Simulation summary

r2SCAN+rVV10 run on ordered Mg0.4Cd0.6Te0.2S0.8 (No. 119) finished: vibrational contribution to the free energy at 50 K = 34 meV atom⁻¹, vibrational contribution to the free energy at 100 K = 29 meV atom⁻¹, vibrational contribution to the free energy at 200 K = 9 meV atom⁻¹, vibrational contribution to the free energy at 298 K = -22 meV atom⁻¹, vibrational contribution to the free energy at 600 K = -157 meV atom⁻¹, vibrational contribution to the free energy at 1000 K = -396 meV atom⁻¹
DFT-r2SCAN run on La5Nb2O12 (No. 12) finished: average La vibrational frequency ω_av = 139 cm^-1, average Nb vibrational frequency ω_av = 231 cm^-1, average O vibrational frequency ω_av = 375 cm^-1